Calculated properties

[r2SCAN meta-GGA] MoAs2 (#12), (1 0 0) facet, 15.8 Å thick layer: workfunction = 4.6 eV